Computed values

| compound | symmetry | system | method | result |
|---|---|---|---|---|
| CaAl2As2O7 | R32 | - | r²SCAN | u_rms of Ca along c at 298 K 0.094 Å; √⟨u_⊥c²⟩ of Ca at 298 K 0.095 Å; u_rms of Al along c at 298 K 0.092 Å; √⟨u_⊥c²⟩ of Al at 298 K 0.080 Å; u_rms of As along c at 298 K 0.088 Å; √⟨u_⊥c²⟩ of As at 298 K 0.085 Å |
| monoclinic SnI2 | No. 12 | - | HSE06 + SOC | intrinsic Seebeck coefficient along the direction of highest electrical conductivity at 900 K -560 μV/K; thermoelectric power of the undoped crystal along its second-best conducting axis at 900 K -152 μV/K; S (undoped, third-best conducting axis, 900 K) -387 μV/K |
| orthorhombic LaYCo | No. 71 | - | r²SCAN | d_NN(Co–Co) 2.39 Å; closest La–Co contact distance 2.75 Å; closest Y–Co contact distance 2.83 Å |
| Ba2V2Te2O11 | P21/m | on the r2SCAN structure | G0W0 and the Bethe-Salpeter equation, for the lowest exciton, which may be dark or indirect | computed optical bandgap 3.50 eV |